First-principles data

indium gallium oxide (amorphous, 3 In per 1 Ga), In atom (bonded to 5 O and 1 H; to 5 O without the defect; 2.19 Å from the defect) at an O vacancy with one H 2.3 Å away (charge -1; as H on metal; the missing O was bonded to 3 In; the metals nearest to the vacant site are In at 1.3 Å, In at 2.0 Å, In at 2.5 Å, In at 3.7 Å and In at 3.8 Å); DFT-r2SCAN (remark: such values missed their lab check, which had only other elements; a learned potential made the glass; the structure isn't a minimum in HSE06; it may ionize in a larger cell; metals trap two of the electrons, and in HSE06 such forms are almost never as stable as charge +1); ¹¹⁵In C_Q: -121 MHz; EFG tensor asymmetry: 0.41
indium gallium oxide (amorphous, 1 In per 1 Ga), In atom (bonded to 6 O at 2.12 to 2.32 Å), no defects, quench #8; HSE06 on r²SCAN geometries (remark: such values missed their lab check, which had only other elements; a learned potential made the glass); ¹¹⁵In C_Q: 200 MHz
amorphous multicomponent oxide with In, Ga and Zn cations in a mole ratio of 3:2:1, In atom (bonded to 5 O; 3.02 Å from the defect) at interstitial H (charge +1; as a hydroxyl; nearest metals Ga at 2.2 Å, Ga at 2.4 Å, Zn at 2.5 Å, In at 3.0 Å and In at 3.0 Å); DFT-r2SCAN (remark: such values missed their lab check, which had only other elements; a learned potential made the glass); ¹¹⁵In C_Q: 239 MHz; EFG tensor asymmetry: 0.16
amorphous In-Zn oxide (In:Zn = 5:1), In atom (bonded to 5 O at 2.06 to 2.18 Å), defect-free, quenched sample 5; HSE06 on r²SCAN geometries (remark: such values missed their lab check, which had only other elements; a learned potential made the glass); ¹¹⁵In C_Q: 331 MHz